First-principles data

Crystal & Space group & System & Theory & Remark & Highest Γ-point phonon frequency [1/cm] \\
\hline
HfSnGe2O8 & Cmm2 & ε_biax = +0.75% in the (001) plane & PBEsol & without LO-TO splitting & 789 \\